Calculated properties

According to RPBE on r2SCAN geometries, the recoil ejection of F from the surface of clean Si(100)-p(2×2) buckled-dimer surface after addition of 3.4 HF per nm² (outermost F atom with 1 F-Si bond to the surface, recoil along the outward surface normal, 1.18 nm² cell, 0 K) (remark: the same calculation in r2SCAN missed its lab check on differences between elements' cohesive energies) has a ΔE for removal of neutral F to infinity (all atoms frozen) of 5.58 eV.
At the RPBE on r2SCAN geometries level, the recoil ejection of H from the surface of β-Si3N4(0001) with 6.0 F and 6.0 NH per nm² (1.50 nm² slab at 0 K, H launched along the outward normal from 0.45 Å below the top atom, 1 bond to substrate N) (remark: not checked against measurements) shows a ΔE for removal of neutral H to infinity (all atoms frozen) of 4.76 eV.
At the HSE06 on r2SCAN geometries level, the recoil ejection of O from the surface of bare α-quartz SiO2(0001), closed by siloxane bridges (outermost O atom with 2 O-Si bonds to the surface, recoil along the outward surface normal, 1.44 nm² cell, 0 K) (remark: not checked against measurements) shows a ΔE for removal of neutral O to infinity (all atoms frozen) of 8.78 eV.
At the RPBE on r2SCAN geometries level, the recoil ejection of Cl from the surface of Cl-covered Si0.5Ge0.5(100)(2×1) (two Cl per dimer, one on each atom) (kick 25° from the outward normal at a random open azimuth to the Cl atom, which has 1 Cl-Ge bond to the surface and is outermost, 1.22 nm² cell at 0 K) (remark: not checked against measurements) shows a ΔE for removal of neutral Cl to infinity (all atoms frozen) of 3.27 eV.